Task: estimate the optB86b-vdW result for C14H6Br2O2 [P-1] (at a pressure of 8 GPa).
Answer: computed lowest direct bandgap 0.853 eV

Q: What does HSE06 give for Cu2HgSnTe4 [Ama2]?
A: The total energy with respect to the I-42m-ordered phase is 13.77 meV per atom.

Task: estimate the GW (G₀W₀@r2SCAN) result for Al2Ga3P4Sb [Imm2] (+4.5% isotropic strain within the (001) plane).
Answer: computed lowest direct bandgap 1.344 eV

Task: estimate the rev-vdW-DF2 result for HfSn2PtSe8 [P2/m].
Answer: ΔEf -0.55 eV/atom

Task: estimate the PBEsol result for Co2Ir12Ni [I4/m] (+0.8% isotropic strain within the (001) plane).
Answer: electronic density of states near the Fermi level (within about 0.4 eV) 1.146 states/eV per atom, electron spin polarization in an energy window around EF -1.91 %, highest spin magnetic moment among all atomic sites 1.172 Bohr magnetons, strain energy per atom 3.014 meV per atom and average in-plane stress (tensile positive) 4.475 GPa

Q: What does LDA give for ordered HfS1.5Te0.5 [C2/m]?
A: The computed E_gap is 0.00 eV.

Q: What does r2SCAN give for TiNbNi2Zn2 [P-3m1] (-0.75% biaxial strain in the (0001) plane)?
A: The unit-cell parameter a is 4.222 angstrom, the cell parameter along the c axis is 5.156 angstrom, the mass density is 8.115 g/cm^3, the mean nearest-neighbour (NN) spacing is 2.485 angstrom, the shortest Zn–neighbor distance in the first coordination shell is 2.438 angstrom and the maximum distance from Zn to its first-shell neighbors is 2.779 angstrom.

Q: What does r2SCAN give for ZrSi2-type Ge2Hf?
A: The ΔEf is -0.48 eV/atom.

Q: What does PBEsol give for CuTa [Pm-3m] (remark: without LO-TO splitting)?
A: The highest optical phonon frequency at Γ is 152 cm-1.

Task: estimate the HISS result for PdTa5 [C2/m].
Answer: computed E_gap 0.00 eV

Task: estimate the PET-MAD-S 1.6 (machine-learned potential) result for B3In2P2Sb3 [R3m] (remark: without LO-TO splitting).
Answer: highest optical phonon frequency at Γ 719 cm-1

Q: What does PBEsol+DMFT give for Co4N [Pm-3m] (at 12 GPa)?
A: The maximum PM-phase persistent d-shell moment is 1.661 Bohr magnetons and the largest unscreened (instantaneous) d-shell local moment is 1.887 Bohr magnetons.

Q: What does HSE06 give for F4MnZn [P-1] (remark: not the ground state)?
A: The atomic volume is 12.3 Å^3/atom.

Task: estimate the PBEsol result for N2NbSc [P3m1].
Answer: electronic density of states near the Fermi level (within about 0.4 eV) 0.277 states/eV per atom and total energy with respect to the P63/mmc-ordered phase 227.3 meV per atom

Q: What does r2SCAN give for CaCuO2 [Cmmm] (ε_biax = +3% in the (010) plane, all other strains zero)?
A: The mean nearest-neighbour (NN) spacing is 2.086 angstrom, the shortest O–neighbor distance in the first coordination shell is 1.949 angstrom and the maximum distance from O to its first-shell neighbors is 1.980 angstrom.

Task: estimate the r2SCAN result for Lu3NbO7 [Pnma].
Answer: transverse sound velocity vt of the polycrystalline aggregate 3.097 km s⁻¹ and elastic-constant Debye temperature TD 439.8 K